formula	space group	method	DOS at E_F [per eV per atom]
Mg5PdAu2Sn2	P4/mbm	DFT (r2SCAN)	0.30
Y2Cu3Zn5	P-4m2	DFT (r2SCAN)	0.52
YNi3Ga2	P6/mmm	DFT (r2SCAN)	0.50
TiMo3Fe8	P3m1	DFT (r2SCAN)	0.71
Nb2NiSe4S2	C2/m	r2SCAN+rVV10	0.21
Ti4TaNi5Sn5	R3m	DFT (r2SCAN)	0.29
La4BiSbTe2	P2/m	r2SCAN+rVV10	0.46
Ru3IrO8	Immm	DFT (r2SCAN)	0.39